{"formula": "HfTi5N4O6", "sg": "Cm", "xc": "HSE06 hybrid DFT", "computed largest Eg near the Fermi energy [eV]": 2.931, "computed E_gap (HOMO-LUMO) [eV]": 2.931}
{"formula": "BaAuSbSe3", "sg": "P2_1/m", "xc": "PET-MAD-S 1.6 (machine-learned potential)", "remark": "without LO-TO splitting", "ω_max(Γ) [cm-1]": 206}
{"formula": "Ni6Zn2C", "sg": "Fm-3m", "case": "(1 1 1)-oriented surface, 12.5 Å film", "xc": "r2SCAN meta-GGA", "N(E) within ~0.2 eV of EF [states/eV per atom]": 0.512}
{"formula": "Hf4GaGeC2", "sg": "P-6m2", "xc": "MACE-MPA-0 (machine-learned potential)", "V/N [Å³/atom]": 16.2}
{"formula": "Hf3Zr2S8Te2", "sg": "Cm", "case": "sheet, 1 layer", "xc": "HSE06+D3", "electron affinity (EA) [eV]": 4.88}
{"formula": "BaSrMg2Bi4", "sg": "I4mm", "xc": "GGA-PBEsol", "enthalpy of formation [eV per atom]": -0.65}
{"formula": "Cs2SnPbBr6", "sg": "P4/m", "xc": "GGA-PBEsol", "V/N [Å³/atom]": 38.5}
{"formula": "BaOsCoO6", "sg": "P312", "case": "(11-20) surface, 10.2 Å film", "xc": "r2SCAN+rVV10", "maximum local spin moment [Bohr magnetons]": 2.562}
{"formula": "LiCaGaF6", "sg": "P312", "case": "neutral O at an interstitial site (O_i), 27-atom cell", "xc": "HSE06 hybrid DFT", "largest displacement of a host atom [Å]": 1.139}
{"formula": "LaPd4Sn6", "case": "thin (001)-oriented layer, about 10 Å thick (on the ordered crystal's own axes), with Ge for the outermost Sn", "xc": "GGA-PBEsol", "remark": "doubtful", "N(E) within ~0.2 eV of EF [states/eV per atom]": 0.381}
{"formula": "RhTeS2", "sg": "R-3m", "case": "(11-20)-oriented surface, 8.8 Å film", "xc": "r2SCAN+D3(BJ)-ATM+SOC", "vacuum work function [eV]": 4.90}
{"formula": "GaGe2Bi", "sg": "I-42d", "case": "(1 1 0)-oriented surface, 10.6 Å film", "xc": "HSE06 hybrid DFT", "N(E) within ~0.2 eV of EF [states/eV per atom]": 0.093}
{"formula": "LiH3Si2O6", "sg": "Fdd2", "xc": "r2SCAN meta-GGA", "V/N [Å³/atom]": 9.9}
{"formula": "FePd5", "sg": "Cmmm", "case": "(0 1 0)-oriented surface, 22.9 Å film", "xc": "HSE06 hybrid DFT", "N(E) within ~0.2 eV of EF [states/eV per atom]": 0.440, "spin polarization near the Fermi level [%]": -64.13, "maximum local spin moment [Bohr magnetons]": 3.849}
{"formula": "HfTi2Co2Li3", "sg": "Ama2", "xc": "OFR2", "N(E) within ~0.4 eV of EF [states/eV per atom]": 0.755}
{"formula": "La2GeBr2", "sg": "C2/m", "xc": "rev-vdW-DF2", "Hill shear modulus [GPa]": 13.81, "aggregate Young's modulus Y (VRH) [GPa]": 34.94, "Poisson's ratio (Voigt–Reuss–Hill average)": 0.265}
{"formula": "Sr2CaBN3", "sg": "P4/mmm", "xc": "PET-OMat-S (machine-learned potential)", "stiffness matrix element C44 [GPa]": 13.94, "Poisson's ratio (Voigt–Reuss–Hill average)": 0.318}
{"formula": "Al7InB2N4As6", "sg": "Pm", "xc": "GGA-PBEsol", "mean nearest-neighbour distance of In [Å]": 2.559, "mean nearest-neighbour distance of Al [Å]": 2.073}
{"formula": "TaMo2CN2", "sg": "P-6m2", "case": "(11-20)-oriented surface, 8.7 Å film", "xc": "GGA-PBEsol", "surface energy σ [J/m2]": 3.16}
{"formula": "Ge5Si", "sg": "C2", "case": "neutral Cu at an interstitial site (Cu_i), 48-atom cell", "xc": "WC", "computed largest Eg near the Fermi energy [eV]": 0.504, "computed E_gap (HOMO-LUMO) [eV]": 0.000}
{"formula": "SrCoSeO6", "sg": "P312", "case": "neutral vacancy on the O sublattice (V_O), 27-atom cell", "xc": "r2SCAN meta-GGA", "average outward breathing displacement of the defect's nearest neighbours [Å]": 0.253, "largest displacement of a host atom [Å]": 0.317}
{"formula": "SnGe", "sg": "Pmma", "case": "(0 0 1)-oriented surface, 18.5 Å film, hydrogen-capped", "xc": "optPBE-vdW", "remark": "doubtful: it includes the strain energy of another functional's geometry", "surface formation energy with respect to the bulk and H2 molecules [J/m2]": 0.972}
{"formula": "Sn2SiTe2SeS", "sg": "Cm", "xc": "GGA-PBEsol", "enthalpy of formation [eV per atom]": -0.22}
{"formula": "Y2SiS", "sg": "I4_1/amd", "xc": "r2SCAN meta-GGA", "N(E) within ~0.4 eV of EF [states/eV per atom]": 0.196}
{"formula": "Ta2MoGe2Si4", "sg": "C2", "case": "(0 0 1)-oriented surface, 6.6 Å film", "xc": "GGA-PBEsol", "N(E) within ~0.2 eV of EF [states/eV per atom]": 0.795}
{"formula": "YSc4In2N7", "sg": "C2/m", "xc": "r2SCAN meta-GGA", "computed largest Eg near the Fermi energy [eV]": 1.276, "computed E_gap (HOMO-LUMO) [eV]": 1.276}
{"formula": "Ba4Mo2S5O3", "sg": "C2/m", "xc": "SOGGA", "computed electronic band gap [eV]": 0.00}
{"formula": "zinc telluride (ZnTe)", "sg": "P6_422", "xc": "vdW-DF-cx", "computed largest Eg near the Fermi energy [eV]": 0.554, "computed E_gap (HOMO-LUMO) [eV]": 0.554, "experiment": "ZnTe (cubic, F-43m): band gap = 2.2 eV (298 K)"}
{"formula": "CrB-type zirconium monosilicide", "case": "(1 0 0)-oriented surface, 9.3 Å film", "xc": "HSE06 hybrid DFT", "computed electronic band gap [eV]": 0.00, "experiment": "bulk ZrSi (B27, Pnma): band gap = 0 eV (metallic, no gap)"}
{"formula": "Ca3Ir2Si4", "sg": "C2/m", "case": "Sr substitutional on Ca (Sr_Ca) (8-fold site), 1 in 9", "xc": "r2SCAN meta-GGA", "substitution energy [eV]": 0.03}
{"formula": "TiSn2S6", "sg": "P-31m", "case": "freestanding sheet, 1 layer", "xc": "PBEsol+DMFT", "long-time d-shell moment in the paramagnet (maximum over sites) [Bohr magnetons]": 0.061, "maximum equal-time d-shell moment [Bohr magnetons]": 1.381}
{"formula": "SrCa2In2Ge", "sg": "Cmcm", "case": "(010) surface, 5.8 Å film", "xc": "PET-MAD-S 1.6 (machine-learned potential)", "surface energy σ [J/m2]": 0.46}